First-principles data

compound, space group, system, theory, result
Al₂SnO₅, No. 63, "Sb_Sn, site fraction 1/6", HSE06, calculated widest band gap in the vicinity of the Fermi level 3.307 eV; calculated E_gap (HOMO-LUMO) 0.933 eV; net spin magnetization integrated over the cell 1 μB; largest single-site spin moment (m_max) 0.190 μB
Ba2AuCu, Amm2, -, r²SCAN, mean atomic volume 33.2 Å^3/atom